Calculated properties

ScNa₂RbF₆ [R3c] by LDA → energy of formation -3.45 eV/atom